Within r²SCAN, a neutral Co vacancy (7-fold site) in V4Co5Sb5 [I-4] (28-atom cell, from the pure elements) is found to have a formation enthalpy of 1.67 eV.